Computed values

[a search for surface states (r2SCAN+rVV10)] orthorhombic BaCu2S2 (remark: may differ on a face or cut of like energy): theoretical extent of unoccupied surface states into the band gap = 0.00 eV, theoretical band gap narrowing due to occupied surface states = 0.00 eV, theoretical part of the energy gap Eg taken up by surface states = 0.00 eV
[r2SCAN meta-GGA] HfNbGe in Pnma: bulk modulus B0 = 162 GPa